When fourfold vacancy beside Si in HfO2, 5 nm on 3.2 nm of SiO2 is calculated with VASP (PBEsol, Makov-Payne), the memory window is 4.12 V, the base-10 logarithm of the retention time t_ret in s is 8.41 and the log₁₀ of the erasing time in s is 0.314.